B2 PrCd (110)/cubic CaF$_2$ (110) was studied in r2SCAN+rVV10 (remark: this method failed a lab check: work of separation), where its work of separation W$_{sep}$ equals 1.22 J/m^2.

Within r2SCAN+rVV10, F-43m CdTe(111)B on P63/mmc WS2(0001) is found to have a work of separation W$_{sep}$ of 0.200 J/m^2, a d$_{min}$ (film–substrate) of 3.70 Å and an interface dipole potential of -0.0597 eV.